First-principles data

monoclinic tantalum oxide dichloride (TaOCl2) (space group No. 12) by HSE06+D3 → high-frequency relative permittivity 4.60, lowest optical phonon frequency ω_opt(Γ) 65 cm⁻¹, highest phonon frequency at Γ with the non-analytical term correction 888 cm⁻¹, combined spectral width of the hyperbolic regions 614 cm⁻¹, lowest IR-active phonon frequency 95 cm⁻¹
orthorhombic HfCs2O3 (space group No. 63) by r²SCAN → high-frequency relative permittivity 3.28, lowest optical phonon frequency ω_opt(Γ) 44 cm⁻¹, highest phonon frequency at Γ with the non-analytical term correction 720 cm⁻¹